Crystal	Symmetry	Case	Functional	Remark	Result
Si(100)(2×1) with H–Si–Si–H dimers after replacement of H by Cl to a coverage of 6.8 × 10¹⁴ atoms/cm²	-	recoil ejection of SiCl from the surface, kick along the outward normal to the group SiCl as a whole, which has 3 Si-Si bonds to the surface and whose Si lies 1.94 Å below the highest atom, 1.18 nm² cell at 0 K	PBEsol on r2SCAN geometries	the same calculation in r2SCAN missed its lab check on differences between elements' cohesive energies	unrelaxed binding energy of SiCl (cost of removal as a neutral unit, all atoms fixed) 6.16 eV
hydroxylated α-cristobalite SiO₂(101) with 4.9 single silanols per nm²	-	reaction Sn-O-H* + Hf(NMe2)4 → Sn-O-Hf(NMe2)3* + HNMe2 (next cycle's ligand exchange; following O-H* + SnCl4 → O-SnCl3* + HCl and then O-SnCl3* + H2O → O-SnCl2(OH)* + HCl and then O-SnCl2(OH)* + H2O → O-SnCl(OH)2* + HCl and then O-SnCl(OH)2* + H2O → O-Sn(OH)3* + HCl; the grafted Sn is bonded to one O and one OH of the surface), 1.63 nm² cell	HSE06-D3(BJ)//r2SCAN+rVV10	not checked against measurements	ΔE_ads before reaction (negative if bound) -2.40 eV
rock salt AlN with Ca on 12.5% of the cation sites and Ge on 12.5% of the cation sites	-	stress-free, one quasi-random Al36Ca6Ge6N48 cell	PBEsol	not checked against measurements	lattice constant a 4.177 angstrom
hydroxylated α-Al2O3(0001), with 15.3 bridging OH per nm²	-	C atom (in CH3O3S, which has no bond to the surface; bonded to 3 H and S) of reacted MeSO3H (split into CH3O3S (with no bond to the surface) and H (on O)), coverage 0.73 per nm²	HSE06 ΔSCF on r2SCAN+rVV10 geometries	its lab check passed, but had no case like this; other products may be lower	BE(C 1s) relative to E_vac of the surface prior to adsorption (single-line experimental calibration) 290.11 eV
the aqueous cleavage of the Si-O bond of Si(OH)-O at a corner of the cube Si8O12, whose other corners bear H (a cluster model of SiO2) by water	-	3 further explicit waters, in pure water, associative path	PBE0-D3(BJ)/SMD//B3LYP-D4	this method missed its lab check	ΔG(separated reactants → reactant complex) at 25 °C 9.3 kJ mol⁻¹; relative Gibbs energy of TS1 (Si-O formation, 25 °C, separated reactants taken as zero) 61.9 kJ mol⁻¹; G(adduct intermediate) − G(separated reactants) at 25 °C 59.6 kJ mol⁻¹; Gibbs energy change from the separated reactants to transition state 2 (Si–O bond scission accompanied by 4 hydrogen transfers) at 25 °C 97.4 kJ mol⁻¹; ΔG(separated reactants → product complex) at 25 °C 13.3 kJ mol⁻¹
amorphous Ga2O3	-	Ga atom (neighbours O at 1.85, 1.85 and 1.89 Å; nearest metal Ga at 2.82 Å; 1.41 Å from the defect) with the most spin in its sphere at an O vacancy holding one H (charge 0; as H on metal; the missing O was bonded to 3 Ga; nearest metals Ga at 1.4 Å, Ga at 1.8 Å, Ga at 2.6 Å, Ga at 3.4 Å and Ga at 3.5 Å)	r2SCAN	not checked against measurements; a learned potential made the glass; this method's Ga and In couplings were 30 to 70% too small in two measured radicals; the isotropic part lacks core polarization; this form is never the stable one in HSE06	isotropic component of the ⁶⁹Ga hyperfine coupling tensor 2158 MHz; ⁶⁹Ga principal HFCC (smallest in magnitude) 2087 MHz; ⁶⁹Ga hyperfine principal value (intermediate in magnitude) 2093 MHz; principal value of A(⁶⁹Ga) with the largest magnitude 2295 MHz
a-InGaO (In:Ga = 1:1)	-	In atom (bonded to 4 O and 1 H; to 5 O without the defect; 1.96 Å from the defect) at an O vacancy holding one H (charge +1; as H on metal; the missing O was bonded to 3 In; nearest metals In at 2.0 Å, In at 2.1 Å, In at 2.5 Å, Ga at 3.2 Å and In at 3.5 Å)	LAK on r2SCAN geometries	such values missed their lab check, which had only other elements; a learned potential made the glass; the sign means little, as η is near 1	¹¹⁵In C_Q 255 MHz
a regular Si-Si bond near the interface of SiO2 on Si0.75Ge0.25(001) strained to Si	-	1.6 Å into the Si0.75Ge0.25 from interface 1, total charge 0, reaction: Si-Si + NH3 → Si-NH2 + H-Si	r2SCAN	one path at one site in one model; the start differs between HSE06 and r2SCAN; not checked against measurements	initial-state energy, EIS, with the lone neutral site and NH₃ in the gas phase as the energy zero 0.34 eV
amorphous In-Ga-Zn oxide (In:Ga:Zn = 2:1:2)	-	Zn atom (bonded to 4 O; 3.47 Å from the defect) at interstitial H (charge -1; as H on metal; nearest metals Zn at 1.6 Å, Zn at 1.7 Å, Ga at 2.8 Å, Zn at 3.3 Å and Ga at 3.3 Å)	r2SCAN	not checked against measurements; a learned potential made the glass; usually not the lowest form at this charge; without the cell's charged background, about 0.2 eV higher per unit of positive charge; with the core hole its sign may differ	Zn 1s XPS binding energy shift (initial-state approximation) referenced to the mean of all Zn sites in the defect-free film 0.03 eV; defect-induced initial-state shift in the Zn 1s binding energy of the same atom 0.08 eV
gas-phase reaction SiCl3(NHiPr) → SiCl3(NH2) + propene	-	-	PBE0-D3(BJ)	not checked against measurements	ΔH_298K for the reaction 83.7 kJ mol⁻¹; ΔS(298 K, 1 bar) for the reaction 181 J/(mol K)
monoclinic ZrO₂(1̄11), hydroxylated (4.5 bridging OH per nm²)	-	reaction O-H* + MoOF4 → O-MoF4(OH)*, 1.33 nm² cell, gas at 10 Pa	transition-state theory on optB88-vdW//r2SCAN+rVV10	r2SCAN+rVV10 missed its lab check on sticking probabilities; includes a rearrangement of the surface; other bonds change too; the product can fall back, so it assumes a further step that takes 1 s; with estimated vibrations	log10(r_net / s⁻¹) per site at 150 °C, competing reactions neglected -4.7; log10(r_net / s⁻¹) per site at 250 °C, competing reactions neglected -2.6; log10(r_net / s⁻¹) per site at 350 °C, competing reactions neglected -2.2; log10(r_net / s⁻¹) per site at 450 °C, competing reactions neglected -1.9
aqueous equilibrium C3H12N2²⁺ ⇌ C3H11N2⁺ + H⁺	-	ligand, in any protonation state: 1,3-diaminopropane	DLPNO-CCSD(T)/CBS//B3LYP-D4 plus ωB97M-V/SMD solvation with no outer waters and a literature proton hydration energy	the same calculation in ωB97M-V/SMD missed its lab check; the method's mean absolute error on like measurements is 3.2 log units	acid ionization constant (pK_a) at 25 °C 7.5
the reaction BHN(C(CH3)(NCH3))(CH3)* → Me-amd* + BH* on Cu(111)	-	Me-amd: N,N'-dimethylacetamidinate	rev-vdW-DF2	not checked against measurements	ΔE of reaction with adsorbates at infinite separation 0.93 eV
InF₃(011̄2)	-	reaction In* + 3 F* + 3 HCOOH(g) → In vacancy + In(HCOO)3(g) + 3 HF(g) at a top In atom (originally bonded to 6 F), 1.17 nm² cell	ωB97M-V//r2SCAN+rVV10	r2SCAN+rVV10 missed its lab check on which materials etch	net reaction energy per atom removed 3.46 eV
Si–Si bond cleavage by aqueous F⁻ at the (100)-like SiHF-Si edge site of the H-terminated Si10 cage cluster	-	3 further explicit waters, etchant at 1 mol/L, associative path	LC-ωPBE-D3(BJ)/SMD//B3LYP-D4	this method missed its lab check	ΔG(separated reactants → reactant complex) at 25 °C 37.2 kJ mol⁻¹; G(first intermediate, adduct) − G(separated reactants) at 25 °C 11.1 kJ mol⁻¹; Gibbs free energy of the second intermediate (bond cleaved, new group on the central atom) relative to the separated reactants at 25 °C 66.9 kJ mol⁻¹; ΔG(TS3, Si–O formation) vs. separated reactants at 25 °C 78.9 kJ mol⁻¹; Gibbs free energy change ΔG from the free reactants to the 3rd intermediate (bond broken, central atom bearing a new group) at 25 °C 70.5 kJ mol⁻¹; ΔG(isolated reactants → H-transfer TS4) at 25 °C 71.4 kJ mol⁻¹
the gas-phase oxidative addition PtCl2(CO) + CH3OH → PtH(CH3O)Cl2(CO)	-	-	ωB97X-D3(BJ)	-	change in entropy from reactants to products at 298 K and 1 bar -165.0 J/(mol K); zero-point energy difference (products minus reactants) -1.2 kJ mol⁻¹
atomic hydrogen bound to Ru(0001) in the presence of 1.3 preadsorbed Cp ligands per nm²	-	1.59 nm² cell	RPBE//rev-vdW-DF2	the same calculation in rev-vdW-DF2 missed its lab check on clean surfaces	formation energy relative to H₂(g) -0.46 eV
monoclinic HfO₂, space group P21/c, with Ca on 6.25% and Mo on 6.25% of cation sites	-	stress-free, one quasi-random Hf28Ca2Mo2O64 cell	r2SCAN+rVV10	-	O effective coordination number 3.3; average bond length of O 2.114 angstrom
gas-phase reaction [AlMe2(OAc)]2 → 2 AlMe2(OAc)	-	-	CCSD(T)//PBE0-D3(BJ)	not checked against measurements	enthalpy of dissociation at 298 K 118.3 kJ mol⁻¹
adsorbed I2 on Si-terminated TaSi₂(101̄2)	-	-	optB88-vdW//rev-vdW-DF2	the same calculation in rev-vdW-DF2 missed its lab check on binding energies	harmonic free energy of adsorption at 10 Pa and 200 °C 0.38 eV; harmonic free energy of adsorption at 10 Pa and 300 °C 0.60 eV; harmonic free energy of adsorption at 10 Pa and 400 °C 0.83 eV
1H-NbS₂ monolayer, free-standing, with one top-side S point vacancy and one Fe atom	-	where it lands from above	rev-vdW-DF2	-	QB(Fe) 0.29 e; site-projected moment of Fe (Hirshfeld scheme) 2.96 μB; total magnetic moment 3.42 μB; minimum Fe–S separation 2.30 angstrom; minimum Fe–Nb separation 2.60 angstrom
reaction of adsorbed AlI with adsorbed H to form adsorbed Al and adsorbed HI on Al-terminated Al₃Ta(110)	-	-	harmonic transition-state theory on r2SCAN+rVV10//rev-vdW-DF2	the same calculation in rev-vdW-DF2 missed its lab check on barriers; the surface itself rearranges; probably too high; only an estimate, as no saddle converged	lg(kf/s⁻¹) at 200 °C, site-normalised, unit coverages 2.2; lg(kf/s⁻¹) at 300 °C, site-normalised, unit coverages 4.4; lg(kf/s⁻¹) at 400 °C, site-normalised, unit coverages 6.0
V- and N-doped o-HfO₂ (Pca2₁), V on 6.25% of cation sites and N on 3.12% of anion sites	-	stress-free, one quasi-random Hf30V2O62N2 cell	r2SCAN	not checked against measurements	arithmetic mean of the Voigt and Reuss bulk moduli 190 GPa; Hill-averaged shear modulus 105 GPa
outward migration of hydrogen at Nb(110)	-	1.6 H atoms/nm², from its most stable site up to 2.15 Å deep to that on the surface	r2SCAN+rVV10 on rescaled rev-vdW-DF2 geometries	-	overall ΔE‡ (no ZPE correction) 0.22 eV
reaction Ni(acac)2* → Ni(CH3C(O)CC(CH3)O)(acac)* + H* on Al/Ni-terminated NiAl(110) precovered with 1.2 acac per nm²	-	1.64 nm² cell, acac: acetylacetonate	harmonic transition-state theory on r2SCAN+rVV10//rev-vdW-DF2	the same calculation in rev-vdW-DF2 missed its lab check on clean surfaces' barriers; may be too fast, as any rise to the separated fragments isn't counted	log10 kf(200 °C) in s⁻¹ -8.8; log10 kf(300 °C) in s⁻¹ -5.4; log10 kf(400 °C) in s⁻¹ -3.0
gaseous InHFCl	-	name: chlorofluorohydridoindium	binary-encounter-Bethe (BEB) theory on Hartree-Fock orbitals with an ωB97M-V threshold	not checked against measurements	total ionization cross section at an incident electron energy of 100 eV 7.82 Å²; total ionization cross section at an incident electron energy of 200 eV 6.64 Å²; total ionization cross section at an incident electron energy of 500 eV 4.18 Å²; total ionization cross section at an incident electron energy of 1000 eV 2.62 Å²
polar orthorhombic (Pca21) ZrO2 with Al on 6.25% of the cation sites, Ga on 6.25% of the cation sites and compensating vacancies on 3.12% of the O sites	-	stress-free, one quasi-random Zr28Al2Ga2O62 cell	PBEsol	not checked against measurements; the polar phase is strongly distorted	direction-averaged optical permittivity 5.26
a-InGaZnO₄	-	Zn atom (neighbours O at 1.95, 1.96 and 2.01 Å; H at 1.64 Å; nearest metal Ga at 2.83 Å; 1.64 Å from the defect) at interstitial H (charge -1; as H on metal; nearest metals Zn at 1.7 Å, Ga at 1.7 Å, Ga at 3.1 Å, In at 3.4 Å and In at 3.4 Å)	LAK ΔSCF on r2SCAN geometries	not checked against measurements; a learned potential made the glass; usually not the lowest form at this charge; includes a lasting rearrangement of the glass; without the cell's charged background, about 0.2 eV higher per unit of positive charge	zinc 2p core-level binding energy minus its mean value in the film without defects 0.13 eV
MoO₂Cl₂(ads) on TiN(111) with oxygen termination (1 ML, next nitrogen sites) and an H:O ratio of 1:3 in the terminating layer, H being bound to O	-	coverage 1.08 per nm², intact	r2SCAN+rVV10	an idealized termination	length of the shortest adsorbate-to-surface Mo-O bond 2.75 angstrom; shortest H···O hydrogen-bond distance (surface O-H donor) 1.49 angstrom; largest change in Mo-Cl bond length on adsorption 0.080 angstrom; largest change in Mo-O bond length on adsorption 0.052 angstrom
monoclinic HfO2	P21/c	N on O's site, on the O site with 3 Hf neighbours at a mean 2.08 Å, net spin 0 μB at charge +3 and 1 μB at charge +2, in a metastable form at charge +2	r2SCAN	one charge is never the lowest (negative U); a lower electronic state was found; such energies were too low in their lab check	Eem^vert (e⁻ capture, initial q = +3) 0.28 eV
MoOCl₄(a) → MoOCl₃(a) + Cl(a) on the Mo(321) surface with a preadsorbed oxygen density of 10.8 atoms/nm²	-	1.11 nm² cell	harmonic transition-state theory on RPBE//rev-vdW-DF2	the barrier may be too high, as the path starts above the reactants' lowest state; the layer rearranges into a higher form than its reference, and a lower one may exist; may be too fast, as any rise to the separated fragments isn't counted	log10 of the reactive uptake coefficient at 300 °C, excluding site blocking by the layer -5.1
Al-O scission by HO₂⁻(aq) (no O-O scission in the anion, Al₂O₃ modeled as the cluster Al(OH)₂(H₂O)-OAl(OH)₂(H₂O))	-	3 further explicit waters, etchant at 1 mol/L, a path on which the metal first binds the new group	LC-ωPBE-D3(BJ)/SMD//B3LYP-D4	this method missed its lab check; the metal has fewer neighbors than in many solids, so may react far more easily than its film; the metal may hold too few waters; ωB97M-V's barriers on metals are below measured ones; forms with a further bridge, which can be much lower, were left out	activation free energy at 25 °C (largest rise from the reactants or any earlier minimum) 52.3 kJ mol⁻¹; common logarithm of the transition-state theory (TST) rate per bond per second in 1 molar etchant at 25 °C 3.6